According to PET-OMAD-S (machine-learned potential), Ba₂CaSiO in C2/m has a V/N of 26.7 A^3/atom.
According to vdW-DF-C09, RhCuAl₄ in P3m1 has a V/N of 14.9 A^3/atom.
At the DFT-PBEsol level, Lu₃CuO₆ in P1̄ ([100] axis strained uniaxially by +2%) shows a V/N of 12.1 A^3/atom.
According to OFR2, CaAgZnSi₂ in I4̄m2 (-1.5% biaxial strain parallel to (001)) has a V/N of 17.7 A^3/atom.
At the WC level, Hf₄ZnGaC₂ in P6̄m2 shows a V/N of 16.0 A^3/atom.
At the MACE-MPA-0 (machine-learned potential) level, CaAuZn₂Pb in I4mm shows a V/N of 23.1 A^3/atom.
According to DFT-r2SCAN, ordered Hf₀.₅Ti₁.₅MoPt in I4mm has a V/N of 16.2 A^3/atom.
At the DFT-r2SCAN level, MgSnO3 in C2/m shows a V/N of 11.8 A^3/atom.